Compound  Space group  Case  Theory  Remark  Result
F on O's site in amorphous In-Ga oxide (In:Ga = 1:2)  -  at an O site originally bonded to Ga at 1.82 Å, In at 2.10 Å, In at 2.21 Å  HSE06 (relaxed in HSE06)  a learned potential made the glass; not checked against measurements; one site in one model  O vacancy filling energy relative to ½F2 (q = 0 empty, q = +1 filled, E_F at the CBM, negative if exothermic) -4.20 eV; O vacancy filling energy relative to ½F2 (q = +2 empty, q = +1 filled, E_F at the CBM, negative if exothermic) -4.92 eV
dissociation of adsorbed CH3CH2C into CH3CHC* and H* on Si-terminated t-MoSi2(112) (tetragonal)  -  -  harmonic transition-state theory on optB88-vdW//rev-vdW-DF2  the same calculation in rev-vdW-DF2 missed its lab check on barriers  decadic logarithm of the forward rate coefficient in s⁻¹ at 200 °C 2.2; decadic logarithm of the forward rate coefficient in s⁻¹ at 300 °C 4.1; decadic logarithm of the forward rate coefficient in s⁻¹ at 400 °C 5.4
COOH on O-precovered Mo(110) (6.2 O/nm²)  -  supercell area of 1.12 nm²  rev-vdW-DF2  this method missed its lab check on clean surfaces  formation energy E_f with respect to gaseous H2O, CH4 and H2 0.79 eV; adsorption energy penalty vs. the clean surface (positive = weaker binding) 0.24 eV
hydroxylated hexagonal La2O3(0001) at a coverage of 10.0 OH per nm²  -  reaction OH* + MeSO3H → O3SMe* + H2O (surface group's replacement), 1.20 nm² supercell  rev-vdW-DF2//r2SCAN+rVV10  not checked against measurements; the product isn't quite the equation's  reaction energy from separated reactants to separated products -1.49 eV; reaction energy from separated reactants to adsorbed products, before desorption -1.70 eV; energy required to desorb the gaseous product 0.21 eV
cubic PdP3  Im-3  -  rev-vdW-DF2  not checked against measurements; counts from a falsely ferromagnetic state of an element  formation energy per atom (from solid Pd and black phosphorus) -0.28 eV per atom
amorphous In-Ga-Zn-O (In:Ga:Zn = 2:3:1)  -  O atom (bonded to 1 In and 2 Ga; 2.45 Å from the defect) at interstitial H (charge -1; as H on metal; nearest metals Ga at 1.6 Å, In at 2.2 Å, Ga at 3.0 Å, Zn at 3.0 Å and Ga at 3.3 Å)  HSE06 on r2SCAN geometries  such values missed their lab check; a learned potential made the glass; usually not the lowest form at this charge; includes a lasting rearrangement of the glass  ¹⁷O quadrupole coupling constant (C_Q) 4.98 MHz
initially bare Si(100), with buckled dimers (p(2×2)), then modified (added F: 10.2 per nm²)  -  recoil ejection of F from the surface, kick along the outward normal to the F atom, which has 1 F-Si bond to the surface and is outermost, 1.18 nm² cell at 0 K  r2SCAN+rVV10 on r2SCAN geometries  the same calculation in r2SCAN missed its lab check on differences between elements' cohesive energies  E_removal (neutral F to infinite separation, unrelaxed) 5.78 eV
diamond-cubic Ge  -  germanium vacancy (VGe), at the measured lattice, charge -3, spin 1/2, about C1 symmetry, nucleus: Ge with 4 Ge at 2.46 to 2.54 Å, 5.57 Å from the atom with the most spin  HSE06 hybrid DFT  probably depends on the cell's size; sensitive to the k-mesh  net spin within the atom's Voronoi cell 0.065 electrons; s-projected spin magnetization within the atom's PAW sphere 0.007 electrons; atomic p spin population ρ_p (PAW sphere) 0.031 electrons; d-projected spin magnetization within the atom's PAW sphere 0.001 electrons
bare Ru(0001)  -  C atom (in C2H6In; bonded to 3 H and In; one of 2 alike) of the adsorbed product of the step InMe3 → InMe2* + Me*, coverage 0.99 per nm²  r2SCAN ΔSCF on r2SCAN+rVV10 geometries  not checked against measurements; the product may have lower forms  C 1s binding energy shift with respect to C bound to 3 H and one In in gaseous trimethylindium after addition of the adsorbate-free substrate's work function -1.50 eV; initial-state part of the C 1s shift (relative to C bonded to 3 H and In in gaseous InMe3, after adding the adsorbate-free surface's work function) 0.83 eV; final-state (screening) part of the C 1s shift (relative to C bonded to 3 H and In in gaseous InMe3, after adding the adsorbate-free surface's work function) -2.33 eV
FeO + Cl⁺ + 2e⁻ channel in the electron ionization of gas-phase FeOCl  -  -  PBE0-D3(BJ)//ωB97X-D3(BJ)  not checked against measurements; a ground state's spin is unsure  thermochemical threshold E_th(0 K) 16.96 eV
amorphous In-Ga-Zn-O (In:Ga:Zn = 2:1:1)  -  In atom (bonded to 5 O at 2.07 to 2.25 Å), melt-quench model no. 4, without defects  HSE06 on r2SCAN geometries  such values missed their lab check, which had only other elements; a learned potential made the glass  ¹¹⁵In quadrupolar coupling constant C_Q -136 MHz
amorphous InGaZnO4 (cooled at 3 K/ps)  -  O atom (neighbours Ga at 1.82 Å (which has 4 O), Zn at 2.04 Å (4 O), In at 2.15 Å (5 O); 4.0 Å from the defect) at an O vacancy (charge 0; the missing O was bonded to 2 In and 1 Zn; nearest metals Zn at 1.6 Å, In at 1.9 Å, In at 1.9 Å, Ga at 3.3 Å and Zn at 3.6 Å)  r2SCAN meta-GGA  not checked against measurements; a learned potential made the glass; with the core hole its sign may differ  initial-state ΔBE(O 1s) vs. the O mean in the defect-free film -0.15 eV; O 1s binding energy shift in the initial-state approximation, relative to the same atom without the defect -0.15 eV
polar orthorhombic (space group No. 29) ZrO2 co-substituted with Al (3.12% of cation sites) and Gd (3.12% of cation sites) plus compensating O-site vacancies (1.56% of O sites)  -  0 GPa, Zr30AlGdO63 quasirandom supercell, single configuration, single domain, 1-axis on the long axis, 3-axis on the polarization vector as defined from cubic fluorite  HSE06 hybrid DFT  not checked against measurements  piezo coefficient d33 -1.8 pm/V; piezo coefficient d31 -5.4 pm/V; piezo coefficient d32 -2.0 pm/V; piezo coefficient d15 -4.5 pm/V; piezo coefficient d24 9.5 pm/V; effective thin-film piezoelectric constant d33,f, clamped in plane, along c -3.75 pm/V
gas-phase electron-impact dissociative ionization e + MoF5(OH) → MoF5⁺ + OH + 2e  -  -  CCSD(T)//ωB97X-D3(BJ)  not checked against measurements; some of this molecule's thresholds have a large triples correction  thermochemical threshold E_th(0 K) 12.97 eV
aqueous cleavage of the Si-O bond of Si(OH)3-OSiH3 (a cluster model of SiO2) by water (helped by acetic acid)  -  3 extra explicit H2O, [etchant] = 1 M, associative pathway  r2SCAN-D4/SMD//B3LYP-D4  this method missed its lab check; the change with temperature is unreliable  log10 of the Eyring rate constant per bond (s⁻¹) at 80 °C and 1 M etchant 0.7
polar orthorhombic (Pca21) ZrO2 with Si on 6.25% of the cation sites and uncompensated vacancies on 1.56% of the O sites  -  stress-free, one quasi-random Zr30Si2O63 cell, single domain, axis 1 the long one and 3 along the polarization as counted from fluorite  DFT (PBEsol)  not checked against measurements  C44 74 GPa; C55 52 GPa; C66 92 GPa
gas-phase reaction ZnMe(NMe2) → ZnHMe + MeN=CH2  -  -  r2SCAN-D4//PBE0-D3(BJ)  not checked against measurements  molar enthalpy of reaction, Δ_rH_m, at 298 K 107.4 kJ/mol
cubic NiAl  Pm-3m  free-standing wire, 0.79 nm across and running along [100],, 12 atoms per unit cell, composition Al6Ni6  RPBE on rescaled r2SCAN geometries  functionals differ widely on its moments; its moments gain little, and may vanish with more k-points  max. site magnetic moment 0.00 Bohr magnetons
an isolated pair of neutral P and Ca atoms  -  lowest electronic state found, spin-unrestricted  scalar-relativistic r2SCAN  -  difference between the numbers of majority- and minority-spin electrons at 0.45 Å 1; difference between the numbers of majority- and minority-spin electrons at 0.5 Å 1; difference between the numbers of majority- and minority-spin electrons at 0.6 Å 1; difference between the numbers of majority- and minority-spin electrons at 0.7 Å 1; difference between the numbers of majority- and minority-spin electrons at 0.8 Å 5; difference between the numbers of majority- and minority-spin electrons at 0.9 Å 1
AlN (wurtzite), In content 12.5% and Gd content 12.5% of cation sites  -  fully relaxed Al36In6Gd6N48 supercell, one special quasi-random structure  r2SCAN+rVV10  -  effective coordination number of N 3.6; average bond length l_av of N 1.937 Å
yttrium-doped wurtzite Al0.83Sc0.17N (4.17% of cation sites)  -  fully relaxed, one Al38Sc8Y2N48 SQS, lowest unconstrained polarization switching pathway found for 48 f.u.  r2SCAN+rVV10  -  cell volume per cation at the saddle point 22.80 Å3; c/a ratio at the transition state 1.576; calculated electronic band gap (at the transition state) 3.57 eV
the second intermediate in the aqueous cleavage of the Ge-O bond of Ge(OH)3-OGe(OH)3 (a cluster model of GeO2) by HF  -  3 further explicit waters, etchant at 1 mol/L, associative path; at this point: adduct  ωB97M-V/SMD//B3LYP-D4  -  WBI of the Ge–O bond to the leaving group 0.39; IAO-derived charge of the germanium center 1.79 e; intrinsic atomic orbital (IAO) charge of the departing oxygen -0.81 e; Wiberg bond index of the newly formed Ge–F bond 0.52
monoclinic ZrO2  -  pair made of titanium on the zirconium site and silicon on the zirconium site (TiZr–SiZr), charge 0, C1 symmetry, local vibrational mode: the 3rd highest of 3  r2SCAN meta-GGA  its lab check passed, but had no case like this; the structure may be metastable in r2SCAN; may lie within the host's longitudinal optical band  change in harmonic wavenumber when the defect's silicon-28 atom is replaced by silicon-30 -8.1 cm^-1; Δω_harm (¹⁶O → ¹⁸O at an O site 1.66 Å from the defect Si) -24.5 cm^-1
Pca2₁ Hf0.5Zr0.5O2 with 12.5% Y on cation sites, compensated by vacancies on 3.12% of O sites  -  (111) film, biaxial strain ε = -2%, one quasi-random cation arrangement in a Hf14Zr14Y4O62 cell  r2SCAN meta-GGA  not checked against measurements  mean static relative permittivity at constant strain 23.3; out-of-plane static dielectric constant at fixed strain 24.2; mean optical dielectric constant 4.71; long-axis (a) static dielectric constant, strain-clamped 20.0; static relative permittivity ε_r along the b axis at constant strain 23.8; ε_cc(0) at fixed strain, c being the polar axis 26.0